DFT results

Calculations on K_i diffusion in baddeleyite-type hafnia (path: the lowest for long-range travel along one line, charge +1) with DFT-PBEsol (remark: a rival form or path lies close; not checked against measurements) yield a migration volume (positive if pressure raises the barrier) of 8.5 Å³, a slope of migration energy vs. tensile biaxial strain in the (001) plane of -117 meV/% and a dE_m/dε (uniaxial stress ∥ [100], tensile ε > 0) of -79 meV/%.